compound & system & method & remark & result \\
\hline
dehydrated a-SiO2 surface carrying free OH groups (1.4 per nm²) alongside strained, exposed Si atoms & C atom (bonded to 2 H, C and Ru, and to Si of the surface) of intact adsorbed (2,4-dimethylpentadienyl)(ethylcyclopentadienyl)ruthenium, adsorbate coverage of 0.69 per nm² & r2SCAN ΔSCF on r2SCAN+rVV10 geometries & its lab check passed, but had no case like this; one small patch, and a learned potential made the glass; the surface is metastable, as it has a lower form & C 1s core-level binding energy (CLBE, from the surface's pre-adsorption vacuum level, aligned to one measured peak) 290.89 eV \\
clean Ru(0001) & reaction [C2H5O]* + Hf(NMe2)4 → NMe2* + [C2H5O]Hf(NMe2)3 (Hf(NMe2)4 = tetrakis(dimethylamido)hafnium) at a full inhibitor layer of ethanol (bound by EtOH → C2H5O* + ½ H2; 5.7 per nm²), less one molecule per cell,, supercell area of 1.57 nm² & r2SCAN+rVV10 & not checked against measurements & ΔE_rxn (separated reactants → adsorbed products) -0.30 eV \\
silicon adatom on the aluminum-terminated RuAl(100) surface & - & rev-vdW-DF2 & this method missed its lab check & energy of formation from SiH4(g) and H2(g) 0.03 eV \\
dimer-reconstructed Si(100)-(2×1) surface with each dimer atom capped by one F & etch step (*Si)SiF3 → *SiF + SiF2(g) (SiF2 leaving; once the site has reacted with 2 F2), cell area 1.18 nm² & rev-vdW-DF2//r2SCAN+rVV10 & r2SCAN+rVV10 missed its lab check on barriers & forward activation energy 1.95 eV; reverse barrier from the adsorbed products 0.17 eV; overall barrier height with desorption, max(E_j − E_i) for state j after state i 1.99 eV \\